According to PBEsol, the neutral lanthanum self-interstitial ($\mathrm{La_{i}}$) in InLa$_4$Ge [P2$_1$/m] (periodic cell with 24 atoms) has an average DOS within approximately ±0.4 eV of the Fermi level of 1.063 states/eV per atom.
At the PBEsol level, a neutral indium vacancy defect (VIn) in In$_3$CuPd$_2$La$_3$ [P31m] (periodic cell with 27 atoms) shows an average DOS within approximately ±0.4 eV of the Fermi level of 0.610 states/eV per atom.
According to PBEsol, Ca substituting for Sr in Sr2HfAlO6 [Fm-3m] (1 in 8) has an average DOS within approximately ±0.4 eV of the Fermi level of 0.509 states/eV per atom.
According to r2SCAN, Si substituting for Ge in BaPd3Ge [Imma] (1 in 6) has an average DOS within approximately ±0.4 eV of the Fermi level of 0.396 states/eV per atom.
At the r2SCAN level, a neutral platinum vacancy defect (VPt) in NiPtCo$_2$ [P4/mmm] (periodic cell with 32 atoms) shows an average DOS within approximately ±0.4 eV of the Fermi level of 0.858 states/eV per atom, a spin polarization around the Fermi energy of -67.64 %, a net spin magnetic moment per cell of 40.7 μ_B and a maximum site-projected spin moment of 2.131 μ_B.
According to r2SCAN, Ga$_5$ZnAg$_6$ [C2/m] has an average DOS within approximately ±0.4 eV of the Fermi level of 0.302 states/eV per atom.
At the HSE06+D3(BJ) level, bismuth incorporated on the selenium sublattice (BiSe) (next to 2 Ta and 1 W) in WTaS$_3$Se [P1] (site fraction 1/4) shows an average DOS within approximately ±0.4 eV of the Fermi level of 0.269 states/eV per atom.
According to HSE06, Pd$_5$Ba$_2$B$_4$ [C2/m] has an average DOS within approximately ±0.4 eV of the Fermi level of 0.205 states/eV per atom.